Simulation summary

Crystal; Symmetry; lab value; Theory; Formation energy [eV/atom]
Na2PbNiO4; C2/c; -; r2SCAN+U; -1.47
PtSnSe; R3; -; r2SCAN+rVV10; -0.65
CaY4ReIr2AlH24; P3m1; -; DFT-r2SCAN; -0.53
BiZr3Te2; P-62m; -; DFT-r2SCAN; -0.80
TiV2O7; P-1; -; r2SCAN+U; -2.59
Ta3Be2GaC; F-43m; -; DFT-r2SCAN; -0.37
Mn3Ni2Rh; P-3m1; -; DFT-r2SCAN; -0.36
PbSeO3; P4_1; PbSeO3 (monoclinic, P21/m): formation enthalpy -537.6 kJ/mol (298 K); DFT-r2SCAN; -1.10